Simulation summary

Within HSE06 hybrid DFT, an O vacancy with added 2 F near the interface of monoclinic HfO2(001) on amorphous SiO2 (6.2 Å into the amorphous SiO2 from interface 1) (remark: one site in one model; not checked against measurements) is found to have a binding energy (positive if bound) relative to 2 separate atoms of interstitial F 4.7 Å into the amorphous SiO2 (Fermi level at the CBM of monoclinic HfO2) of 0.22 eV.
complex of one oxygen vacancy and 2 fluorine atoms near the a-Al2O3/a-SiO2 interface (0.6 Å into the amorphous Al2O3 from interface 1) was studied in r2SCAN meta-GGA (remark: one site in one model; a lower structure may be missing; not checked against measurements), where its binding energy relative to 2 separated F interstitials 4.7 Å deep in amorphous SiO2 (positive for binding), with the Fermi level at the a-Al2O3 VBM equals 6.10 eV.